First-principles data

| formula | case | functional | remark | harmonic frequency ω [cm⁻¹] |
|---|---|---|---|---|
| α-cristobalite SiO2(101) with 4.9 single silanols per nm² | band of the bend of OH bonded to Hf and Si (one mode per cell) at the reacting site after the step O-HfCl3* + Me2NNH2 → O-HfCl2(NHNMe2)* + HCl (earlier: HfCl4 binds at O-H and loses Cl as HCl), 1.6 nm² cell | PBEsol | such values missed their lab check in r2SCAN+rVV10; the product may have lower forms | 944 |